rev-vdW-DF2 gives substitutional Mn at a lattice site 4.0 Å below the stepped Mo(321) surface a vertical offset of Mn above the highest atoms of the clean substrate of -4.02 Å, an off-center displacement of Mn of 0.02 Å, a minimum Mn–Mo interatomic distance of 2.70 Å, a Bader charge on Mn of 0.04 e and a Δr_max (host atoms) of 0.06 Å.